How well do first-principles methods describe ZnSeO4·H2O (C2/c)?

### Formation energy
| source | value | notes |
|---|---|---|
| experiment | -993 kJ/mol for ZnSeO4(H2O), or -1.14 eV/atom | formation enthalpy |
| experiment | -983.07 kJ/mol for ZnSeO4(H2O), or -1.1321 eV/atom | formation enthalpy, 298.15 K, solution calorimetry |
| DFT-PBE | -0.969 eV/atom | calculated |
| MACE-MPA-0 (machine-learned potential) | -1.145 eV/atom | calculated |
| DFT-r2SCAN | -1.066 eV/atom | calculated |
| r2SCAN+rVV10 | -1.105 eV/atom | calculated |